Simulation summary

the (211) tetragonal Mn2B surface was studied in r²SCAN (remark: on (211), next to Mn), where its r2SCAN H2O* dissociation barrier equals 0.58 eV and its E_FS(H2O dissociation, adjacent fragments, r²SCAN) equals -1.82 eV.
the (100) Ga4Fe surface [Im-3m, no. 229] was studied in r²SCAN (remark: on (100), O next to Ga, H to Fe), where its r2SCAN H2O* dissociation barrier equals 0.46 eV, its E_TS(H2O dissociation, r²SCAN) equals -0.065 eV and its E_FS(H2O dissociation, adjacent fragments, r²SCAN) equals -0.92 eV.
the (100) Zr5SiSb2 surface [I4/mcm, no. 140] was studied in r²SCAN (remark: on (100), next to Zr), where its r2SCAN H2O* dissociation barrier equals 0.08 eV, its E_FS(H2O dissociation, adjacent fragments, r²SCAN) equals -3.67 eV and its E_TS(H2O dissociation, r²SCAN) equals -0.982 eV.
Within r²SCAN, the (10-10) surface of Ti3GeC2 [P63/mmc] (remark: on (10−10), O next to Ti, H to C and Ti) is found to have a r2SCAN H2O* dissociation barrier of 0.46 eV and an E_TS(H2O dissociation, r²SCAN) of -0.341 eV.
The (010) surface of HfPd5 [Cmmm] was studied in r²SCAN (remark: on (010), next to Pd), where its r2SCAN H2O* dissociation barrier equals 0.92 eV, its dissociative adsorption barrier of gas-phase H2O (r2SCAN) equals 0.59 eV, its E_FS(H2O dissociation, adjacent fragments, r²SCAN) equals 0.17 eV and its E_TS(H2O dissociation, r²SCAN) equals 0.588 eV.
Within r²SCAN, the (11-21) Ru3LaB2 surface [P6/mmm, no. 191] (remark: on (11−21), next to La and Ru) is found to have a r2SCAN H2O* dissociation barrier of 0.26 eV and an E_TS(H2O dissociation, r²SCAN) of -0.556 eV.
the (10-14) ordered Hf0.5Ti0.5N surface [R-3m, no. 166] was studied in r²SCAN (remark: on (10−14), O next to Hf, H to Hf and N), where its r2SCAN H2O* dissociation barrier equals 0.18 eV and its E_TS(H2O dissociation, r²SCAN) equals -0.55 eV.
The (010) surface of NbPt3 [Pmmn] was studied in r²SCAN (remark: on (010), O next to Nb, H to Nb and Pt), where its r2SCAN H2O* dissociation barrier equals 0.50 eV and its E_TS(H2O dissociation, r²SCAN) equals -0.529 eV.
The (112) surface of Ni6GeSi [P4/mmm] was studied in r²SCAN (remark: on (112), next to Ni), where its r2SCAN H2O* dissociation barrier equals 0.78 eV, its dissociative adsorption barrier of gas-phase H2O (r2SCAN) equals 0.33 eV, its E_FS(H2O dissociation, adjacent fragments, r²SCAN) equals -0.78 eV and its E_TS(H2O dissociation, r²SCAN) equals 0.331 eV.
the (001) TlTaTi2 surface [P4/mmm, no. 123] was studied in r²SCAN (remark: on the Ti side of (001), nearest to Ti), where its r2SCAN H2O* dissociation barrier equals 0.14 eV and its E_TS(H2O dissociation, r²SCAN) equals -0.688 eV.
Within r²SCAN, the (0001) surface of Pd12Cu6Ga [R-3] (remark: on (0001), O next to Cu, H to Pd) is found to have a r2SCAN H2O* dissociation barrier of 0.96 eV, a dissociative adsorption barrier of gas-phase H2O (r2SCAN) of 0.56 eV and an E_TS(H2O dissociation, r²SCAN) of 0.56 eV.
the (001) GaCo5Mn4 surface [P4/mmm, no. 123] was studied in r²SCAN (remark: on (001), next to Co), where its r2SCAN H2O* dissociation barrier equals 0.91 eV, its dissociative adsorption barrier of gas-phase H2O (r2SCAN) equals 0.62 eV, its E_FS(H2O dissociation, adjacent fragments, r²SCAN) equals -0.62 eV and its E_TS(H2O dissociation, r²SCAN) equals 0.624 eV.